Calculated properties

LaCrCl6 in Fm-3m / r²SCAN+rVV10 / net spin moment 0.38 Bohr magnetons per atom
V3Se4 in C2/m, (010) slab, 8.3 Å thick / DFT-LDA (remark: not the ground state; doubtful) / net spin moment 0.58 Bohr magnetons per atom
Heusler-type trimanganese silicide, (110) slab, 7.9 Å thick / DFT-LDA / net spin moment 0.65 Bohr magnetons per atom
BaIrSbO6 in P312, (11-20) slab, 8.0 Å thick / r²SCAN+D3(BJ) / net spin moment 0.07 Bohr magnetons per atom
WCoNi2 in I4/mmm, (100) surface, 5.2 Å film / GGA-PBEsol / net spin moment 0.21 Bohr magnetons per atom
BaSr2RhO5 in Immm, (010) slab, 5.9 Å thick / rVV10+SOC / net spin moment 0.11 Bohr magnetons per atom
CsSmS2 in R-3m / GGA-PBEsol / net spin moment 1.25 Bohr magnetons per atom
Rb2NaMnH6 in P-3m1, (11-20) slab, 8.9 Å thick / HISS / net spin moment 0.20 Bohr magnetons per atom
ZrMnPt2 in I-4m2 / vdW-DF-C09 / net spin moment 0.89 Bohr magnetons per atom
Ni5Cu in P4/mmm, (110) slab, 3.5 Å thick / HSE (remark: doubtful: the cells may be in different spin or electronic states, so their differences needn't come from the stated change) / net spin moment 0.76 Bohr magnetons per atom
RbVBr3, slab cut parallel to the (10-10) plane, ≈13 Å thick, Rb → Cs substitution at the outermost Rb sites / r²SCAN / net spin moment 0.60 Bohr magnetons per atom
PuNiC2 in Amm2 / rVV10 / net spin moment 1.37 Bohr magnetons per atom